## monoclinic AuLaO₃ (No. 11), neutral copper interstitial defect, calculated in a cell of 30 atoms
HSE12 results
calculated widest band gap in the vicinity of the Fermi level: 2.202 eV
calculated gap between the highest occupied and lowest unoccupied levels: 2.202 eV
net μ_spin per cell: 1 μ_B
max. atomic spin moment ms: 0.497 μ_B

## chalcopyrite AgInS₂, vanadium substituting for silver, V doping level: 25%
DSH results
remark: doubtful: the moment doesn't fit the electron count, so bands are partly filled on this k-mesh
calculated widest band gap in the vicinity of the Fermi level: 0.643 eV
calculated gap between the highest occupied and lowest unoccupied levels: 0.000 eV
net μ_spin per cell: 3 μ_B
max. atomic spin moment ms: 2.635 μ_B
lab value: undoped AgInS2 (chalcopyrite, I-42d): band gap 1.9 eV (direct, at unspecified low temperature, electroreflectance)

## triclinic CsHP (No. 1), rubidium substituting for cesium (10-fold site), 1/12 substitution
LDA results
calculated widest band gap in the vicinity of the Fermi level: 1.766 eV
calculated gap between the highest occupied and lowest unoccupied levels: 1.766 eV

## orthorhombic AsCdPSi (No. 24)
HSEsol+SOC results
calculated widest band gap in the vicinity of the Fermi level: 1.761 eV
calculated gap between the highest occupied and lowest unoccupied levels: 1.761 eV

## triclinic F₆GaRb₃ (No. 2), cobalt substituting for gallium, 1/4 substitution
WC results
calculated widest band gap in the vicinity of the Fermi level: 1.889 eV
calculated gap between the highest occupied and lowest unoccupied levels: 0.000 eV

## monoclinic AgSe₄Sr₂Y (No. 10), neutral yttrium-on-silver antisite defect, calculated in a cell of 32 atoms
HSE06 results
calculated widest band gap in the vicinity of the Fermi level: 1.607 eV
calculated gap between the highest occupied and lowest unoccupied levels: 0.000 eV

## orthorhombic HfS₄Sn (No. 74), aluminum substituting for hafnium, 1/4 substitution
optB88-vdW results
calculated widest band gap in the vicinity of the Fermi level: 0.299 eV
calculated gap between the highest occupied and lowest unoccupied levels: 0.000 eV

## Cd7HgSe7Te (Cm)
HSE06 results
calculated widest band gap in the vicinity of the Fermi level: 1.004 eV
calculated gap between the highest occupied and lowest unoccupied levels: 1.004 eV

## monoclinic BaF₈Fe₂ (No. 5)
r2SCAN results
calculated widest band gap in the vicinity of the Fermi level: 2.791 eV
calculated gap between the highest occupied and lowest unoccupied levels: 2.791 eV

## triclinic Cs₂O₅Se₂ (No. 1), neutral missing oxygen atom (site 4 of 5), calculated in a cell of 27 atoms
EV93 results
calculated widest band gap in the vicinity of the Fermi level: 2.134 eV
calculated gap between the highest occupied and lowest unoccupied levels: 2.134 eV

## tetragonal Au₂Ba₅O₈ (No. 139)
PBEsol+D3(BJ) results
calculated widest band gap in the vicinity of the Fermi level: 1.248 eV
calculated gap between the highest occupied and lowest unoccupied levels: 1.248 eV

## orthorhombic B₃CsH₈ (No. 63)
PBE0 results
calculated widest band gap in the vicinity of the Fermi level: 7.929 eV
calculated gap between the highest occupied and lowest unoccupied levels: 7.929 eV

## α-AgGaO₂
mBJ results
calculated widest band gap in the vicinity of the Fermi level: 1.699 eV
calculated gap between the highest occupied and lowest unoccupied levels: 1.699 eV
lab value: band gap 2.38 eV (α, delafossite)

## Ga3AlP4 (I-42m), Ge substituting for Ga (site 2 of 2), 1 in 15
vdW-DF2 results
calculated widest band gap in the vicinity of the Fermi level: 1.439 eV
calculated gap between the highest occupied and lowest unoccupied levels: 0.000 eV

## tetragonal CuIn₂LiS₄ (No. 82), zinc substituting for copper, 1/4 substitution
HSE06 results
calculated widest band gap in the vicinity of the Fermi level: 1.736 eV
calculated gap between the highest occupied and lowest unoccupied levels: 0.000 eV

## hexagonal LiNbO₂ (No. 194), iridium substituting for lithium, Ir doping level: 12.5%
TM results
calculated widest band gap in the vicinity of the Fermi level: 0.951 eV
calculated gap between the highest occupied and lowest unoccupied levels: 0.951 eV

## orthorhombic BiLa₃O₇ (No. 63)
r2SCAN+D3(BJ) results
calculated widest band gap in the vicinity of the Fermi level: 2.018 eV
calculated gap between the highest occupied and lowest unoccupied levels: 2.018 eV

## monoclinic InS₃Sc (No. 9), phosphorus substituting for sulfur (next to 2 In and 1 Sc), 1/18 substitution
rVV10 results
calculated widest band gap in the vicinity of the Fermi level: 0.716 eV
calculated gap between the highest occupied and lowest unoccupied levels: 0.323 eV

## tetragonal CdP₄Si₂Zn (No. 82), gold substituting for cadmium, 1/5 substitution
r2SCAN+D4 results
remark: doubtful: the moment doesn't fit the electron count, so bands are partly filled on this k-mesh
calculated widest band gap in the vicinity of the Fermi level: 1.212 eV
calculated gap between the highest occupied and lowest unoccupied levels: 0.000 eV

## gahnite (Al₂O₄Zn), lead substituting for zinc, 1/4 substitution
HSEsol results
calculated widest band gap in the vicinity of the Fermi level: 2.920 eV
calculated gap between the highest occupied and lowest unoccupied levels: 2.920 eV

## orthorhombic CsLi₄RbSb₂ (No. 25), neutral rubidium self-interstitial, calculated in a cell of 32 atoms
r2SCAN results
calculated widest band gap in the vicinity of the Fermi level: 1.105 eV
calculated gap between the highest occupied and lowest unoccupied levels: 0.000 eV

## rhombohedral CaCl₆Li₂Mg (No. 146), antimony substituting for magnesium, 1/4 substitution
HSE06 results
calculated widest band gap in the vicinity of the Fermi level: 2.146 eV
calculated gap between the highest occupied and lowest unoccupied levels: 2.116 eV
net μ_spin per cell: 1 μ_B
max. atomic spin moment ms: 0.430 μ_B

## monoclinic ordered Sn₀.₀₆₂₅Ge₀.₁₂₅Si₀.₈₁₂₅ (No. 8)
HSE06 results
calculated widest band gap in the vicinity of the Fermi level: 0.691 eV
calculated gap between the highest occupied and lowest unoccupied levels: 0.691 eV

## orthorhombic AlIn₂P₃ (No. 20), mercury substituting for indium (site 1 of 2), 1/8 substitution
HSE06 results
calculated widest band gap in the vicinity of the Fermi level: 1.930 eV
calculated gap between the highest occupied and lowest unoccupied levels: 0.000 eV

## triclinic BF₃Na₂O₄S (No. 2), nitrogen substituting for oxygen (site 2 of 4), N doping level: 12.5%
HISS results
remark: doubtful
calculated widest band gap in the vicinity of the Fermi level: 4.319 eV

## monoclinic GeN₄Si₂ (No. 11), neutral missing nitrogen atom (site 2 of 4), calculated in a cell of 28 atoms
r2SCAN results
calculated widest band gap in the vicinity of the Fermi level: 1.120 eV
calculated gap between the highest occupied and lowest unoccupied levels: 0.000 eV

## rhombohedral AgF₆NaTl₂ (No. 146), cadmium substituting for thallium (6-fold site), 1/6 substitution
r2SCAN+rVV10 results
remark: doubtful
calculated widest band gap in the vicinity of the Fermi level: 1.619 eV

## orthorhombic ordered Ge₀.₂₅Si₀.₇₅ (No. 25)
HSE06 results
calculated widest band gap in the vicinity of the Fermi level: 0.775 eV
calculated gap between the highest occupied and lowest unoccupied levels: 0.775 eV

## cubic Cl₃InMg (No. 221)
r2SCAN results
calculated widest band gap in the vicinity of the Fermi level: 3.835 eV
calculated gap between the highest occupied and lowest unoccupied levels: 3.835 eV

## orthorhombic O₁₁Zr₆ (No. 25)
r2SCAN+rVV10 results
calculated widest band gap in the vicinity of the Fermi level: 2.364 eV
calculated gap between the highest occupied and lowest unoccupied levels: 0.658 eV

## LiF2H (P63/mmc), neutral H vacancy, 32-atom cell
HSE06 results
calculated widest band gap in the vicinity of the Fermi level: 5.998 eV
calculated gap between the highest occupied and lowest unoccupied levels: 4.276 eV
net μ_spin per cell: 1 μ_B
max. atomic spin moment ms: 0.460 μ_B

## monoclinic CaCl₆Mn (No. 5)
HSE06 results
calculated widest band gap in the vicinity of the Fermi level: 2.050 eV
calculated gap between the highest occupied and lowest unoccupied levels: 2.050 eV
max. atomic spin moment ms: 3.240 μ_B